compound & case & theory & remark & Marcus capture barrier (electron capture at charge +1) [eV] & classical capture barrier from the configuration-coordinate curves (hole capture at charge 0) [eV] & Marcus capture barrier (hole capture at charge 0) [eV] \\
\hline
gallium(III) nitride & B-Li pair (BGa–LiGa), overall spin moment 1 μB when the defect charge is +1, 0 μB when it is 0, metastable arrangement when it is +1 & DD-r2SCAN & the same atoms are lower as another defect; from an extrapolated curve; such barriers missed their lab check, and real ones can be far lower & 2.00 & 0.00 & 0.01 \\